Computed values

According to PBEsol, Mn3NiAl4 in No. 47 has a ρ of 5.676 g/cm3, an average nearest-neighbor distance ⟨dNN⟩ of 2.496 angstrom, an a-axis lattice constant of 2.947 angstrom, a b-axis lattice constant of 4.046 angstrom, a unit cell dimension c of 8.133 angstrom and an average of the 14 shortest interatomic distances from the Ni site of 2.665 angstrom. At the PBEsol level, LaCu4Sn2 in I4/mcm shows a ρ of 8.420 g/cm3, an average nearest-neighbor distance ⟨dNN⟩ of 2.612 angstrom, an a-axis lattice constant of 8.067 angstrom, a unit cell dimension c of 7.643 angstrom and an average of the 18 shortest interatomic distances from the La site of 3.440 angstrom. At the r²SCAN level, AuGa3As2Se2 in No. 115 shows a ρ of 6.242 g/cm3, an average nearest-neighbor distance ⟨dNN⟩ of 2.471 angstrom, an a-axis lattice constant of 4.009 angstrom, a unit cell dimension c of 11.81 angstrom and an average of the 4 shortest interatomic distances from the Au site of 2.601 angstrom. According to r²SCAN, Nb4VCo5 in No. 123 has a ρ of 8.890 g/cm3, an average nearest-neighbor distance ⟨dNN⟩ of 2.574 angstrom, an a-axis lattice constant of 2.773 angstrom, a unit cell dimension c of 17.43 angstrom and an average of the 12 shortest interatomic distances from the Co site of 2.674 angstrom. At the r²SCAN level, Zr3Ge2SiN8 in No. 160 shows a ρ of 5.684 g/cm3, an average nearest-neighbor distance ⟨dNN⟩ of 1.931 angstrom, an a-axis lattice constant of 6.184 angstrom, a unit cell dimension c of 14.79 angstrom and an average of the 6 shortest interatomic distances from the Zr site of 2.187 angstrom. According to PBEsol, Ir2TiCuAl2 in No. 99 has a ρ of 10.93 g/cm3, an average nearest-neighbor distance ⟨dNN⟩ of 2.584 angstrom, an a-axis lattice constant of 2.954 angstrom, a unit cell dimension c of 19.13 angstrom and an average of the 14 shortest interatomic distances from the Ti site of 2.884 angstrom. At the r²SCAN level, Bi2Os2O7 in Fd-3m shows a ρ of 10.82 g/cm3, an average nearest-neighbor distance ⟨dNN⟩ of 2.071 angstrom, an a-axis lattice constant of 10.38 angstrom and an average of the 6 shortest interatomic distances from the Os site of 2.005 angstrom. According to r²SCAN, VGe2 in No. 139 has a ρ of 7.506 g/cm3, an average nearest-neighbor distance ⟨dNN⟩ of 2.638 angstrom, an a-axis lattice constant of 3.259 angstrom, a unit cell dimension c of 8.175 angstrom and a smallest separation between any vanadium atom and another atom of 2.653 angstrom. According to HSE06, RbPbGeO3F in No. 187 has a ρ of 5.011 g/cm3, an average nearest-neighbor distance ⟨dNN⟩ of 2.057 angstrom, an a-axis lattice constant of 5.907 angstrom, a unit cell dimension c of 4.741 angstrom and an average of the 6 shortest interatomic distances from the Rb site of 2.934 angstrom. At the r2SCAN+D3(BJ) level, Sn3S2Te4 in No. 156 shows a ρ of 5.888 g/cm3, an average nearest-neighbor distance ⟨dNN⟩ of 2.807 angstrom, an a-axis lattice constant of 3.963 angstrom, a unit cell dimension c of 19.30 angstrom and a mean radius of the first coordination shell around the tin site of 2.800 angstrom. At the r²SCAN level, Pb3HgSe4 in No. 123 shows a ρ of 8.389 g/cm3, an average nearest-neighbor distance ⟨dNN⟩ of 2.950 angstrom, an a-axis lattice constant of 4.319 angstrom, a unit cell dimension c of 12.08 angstrom and an average of the 6 shortest interatomic distances from the Se site of 3.042 angstrom. At the r²SCAN level, BaTeCl in No. 12 shows a ρ of 4.775 g/cm3, an average nearest-neighbor distance ⟨dNN⟩ of 2.992 angstrom, an a-axis lattice constant of 7.027 angstrom, a b-axis lattice constant of 7.067 angstrom, a unit cell dimension c of 8.619 angstrom and a lattice parameter β (conventional cell) of 102.5 deg. At the r²SCAN level, PbZn4Te5 in No. 166 shows a ρ of 7.220 g/cm3, an average nearest-neighbor distance ⟨dNN⟩ of 2.901 angstrom, an a-axis lattice constant of 4.141 angstrom, a unit cell dimension c of 51.42 angstrom and an average of the 6 shortest interatomic distances from the Pb site of 3.182 angstrom. According to HSE06, Tl2RbAsF6 in Fm-3m has a ρ of 5.507 g/cm3, an average nearest-neighbor distance ⟨dNN⟩ of 2.361 angstrom, an a-axis lattice constant of 9.375 angstrom and an average of the 12 shortest interatomic distances from the Tl site of 3.328 angstrom. According to r²SCAN, MgHg5S6 in No. 155 has a ρ of 6.644 g/cm3, an average nearest-neighbor distance ⟨dNN⟩ of 2.497 angstrom, an a-axis lattice constant of 7.446 angstrom, a unit cell dimension c of 19.05 angstrom and a mean radius of the first coordination shell around the sulfur site of 2.562 angstrom. According to r²SCAN, Mn2Ru5Co in No. 156 has a ρ of 10.39 g/cm3, an average nearest-neighbor distance ⟨dNN⟩ of 2.591 angstrom, an a-axis lattice constant of 2.716 angstrom, a unit cell dimension c of 16.87 angstrom and an average of the 12 shortest interatomic distances from the Ru site of 2.674 angstrom. At the r²SCAN level, W4Mo3 in No. 166 shows a ρ of 15.37 g/cm3, an average nearest-neighbor distance ⟨dNN⟩ of 2.736 angstrom, an a-axis lattice constant of 4.471 angstrom, a unit cell dimension c of 19.16 angstrom and an average of the 8 shortest interatomic distances from the W site of 2.738 angstrom. According to r²SCAN, Cd3N2 in No. 167 has a ρ of 7.687 g/cm3, an average nearest-neighbor distance ⟨dNN⟩ of 2.264 angstrom, an a-axis lattice constant of 5.846 angstrom, a unit cell dimension c of 15.99 angstrom and an average of the 4 shortest interatomic distances from the Cd site of 2.355 angstrom. As measured, Cd3N2 (Ia-3) has a density of 7.67 g/cm³. At the r²SCAN level, Ga3NAs2 in P3m1 shows a ρ of 5.480 g/cm3, an average nearest-neighbor distance ⟨dNN⟩ of 2.206 angstrom, an a-axis lattice constant of 3.758 angstrom, a unit cell dimension c of 18.48 angstrom and an average of the 4 shortest interatomic distances from the As site of 2.387 angstrom. According to r²SCAN, CrVO4-type GaPO4 in Cmcm has a ρ of 4.425 g/cm3, an average nearest-neighbor distance ⟨dNN⟩ of 1.589 angstrom, an a-axis lattice constant of 5.188 angstrom, a b-axis lattice constant of 7.677 angstrom, a unit cell dimension c of 6.207 angstrom and an average of the 6 shortest interatomic distances from the Ga site of 1.996 angstrom. As measured, GaPO4 (trigonal, P3121) has a density of 3.567 g/cm³. At the r²SCAN level, Mn3Pt2Fe3 in No. 166 (remark: not the ground state) shows a ρ of 10.76 g/cm3, an average nearest-neighbor distance ⟨dNN⟩ of 2.565 angstrom, an a-axis lattice constant of 4.290 angstrom, a unit cell dimension c of 20.98 angstrom and a mean radius of the first coordination shell around the manganese site of 2.783 angstrom. At the PBEsol level, Tl2PdF3Br in No. 38 shows a ρ of 7.147 g/cm3, an average nearest-neighbor distance ⟨dNN⟩ of 2.274 angstrom, an a-axis lattice constant of 3.803 angstrom, a b-axis lattice constant of 9.780 angstrom, a unit cell dimension c of 8.147 angstrom and an average of the 6 shortest interatomic distances from the Tl site of 2.849 angstrom. According to HSE06+D3, TeAsCl in P3m1 has a ρ of 4.909 g/cm3, an average nearest-neighbor distance ⟨dNN⟩ of 2.746 angstrom, an a-axis lattice constant of 3.876 angstrom, a unit cell dimension c of 6.186 angstrom and an average of the 3 shortest interatomic distances from the Cl site of 2.756 angstrom. At the r²SCAN level, CaSc2HfO6 in No. 123 shows a ρ of 5.422 g/cm3, an average nearest-neighbor distance ⟨dNN⟩ of 2.123 angstrom, an a-axis lattice constant of 3.903 angstrom, a unit cell dimension c of 8.130 angstrom and an average of the 4 shortest interatomic distances from the Ca site of 2.760 angstrom. According to PBEsol, Au3AgBi2In2 in No. 8 has a ρ of 12.24 g/cm3, an average nearest-neighbor distance ⟨dNN⟩ of 2.806 angstrom, an a-axis lattice constant of 9.117 angstrom, a b-axis lattice constant of 9.656 angstrom, a unit cell dimension c of 9.387 angstrom and a lattice parameter β (conventional cell) of 117.9 deg. At the r²SCAN level, Y2Re2CSi2 in No. 12 shows a ρ of 8.569 g/cm3, an average nearest-neighbor distance ⟨dNN⟩ of 2.280 angstrom, an a-axis lattice constant of 10.93 angstrom, a b-axis lattice constant of 3.996 angstrom, a unit cell dimension c of 6.936 angstrom and a lattice parameter β (conventional cell) of 127.7 deg. According to HSE06+D3, InSbTe3 in No. 36 has a ρ of 6.345 g/cm3, an average nearest-neighbor distance ⟨dNN⟩ of 2.924 angstrom, an a-axis lattice constant of 4.238 angstrom, a b-axis lattice constant of 21.16 angstrom, a unit cell dimension c of 7.231 angstrom and a mean radius of the first coordination shell around the tellurium site of 3.030 angstrom. According to rev-vdW-DF2, WVSSe2Te in No. 156 has a ρ of 7.410 g/cm3, an average nearest-neighbor distance ⟨dNN⟩ of 2.540 angstrom, an a-axis lattice constant of 3.330 angstrom, a unit cell dimension c of 25.77 angstrom and an average of the 6 shortest interatomic distances from the V site of 2.448 angstrom. According to r²SCAN, LaCu2BiO2S2 in No. 35 has a ρ of 7.179 g/cm3, an average nearest-neighbor distance ⟨dNN⟩ of 2.340 angstrom, an a-axis lattice constant of 5.544 angstrom, a b-axis lattice constant of 16.60 angstrom, a unit cell dimension c of 8.610 angstrom and an average of the 4 shortest interatomic distances from the S site of 2.397 angstrom. According to HSE06, NaTe in No. 55 has a ρ of 4.333 g/cm3, an average nearest-neighbor distance ⟨dNN⟩ of 3.032 angstrom, an a-axis lattice constant of 4.795 angstrom, a b-axis lattice constant of 10.87 angstrom, a unit cell dimension c of 4.428 angstrom and an average of the 11 shortest interatomic distances from the Na site of 3.420 angstrom. According to r²SCAN, Ni2ZnSi2 in No. 12 has a ρ of 5.839 g/cm3, an average nearest-neighbor distance ⟨dNN⟩ of 2.329 angstrom, an a-axis lattice constant of 5.182 angstrom, a b-axis lattice constant of 6.331 angstrom, a unit cell dimension c of 4.323 angstrom and a lattice parameter β (conventional cell) of 106.6 deg. According to PBEsol, Ba2LaNbO6 in No. 225 has a ρ of 6.211 g/cm3, an average nearest-neighbor distance ⟨dNN⟩ of 2.235 angstrom, an a-axis lattice constant of 8.637 angstrom and an average of the 6 shortest interatomic distances from the La site of 2.333 angstrom. Experimentally, it has a = 8.592 Å (cubic).